Computed values

At the revM06 level, InScN$_2$ (space group P$\bar{6}$m2) (remark: doubtful: it includes the strain energy of another functional's geometry) shows a total energy with respect to the P$\bar{3}$m1 configuration with 50% unlike-atom pairs of 21.82 meV/atom.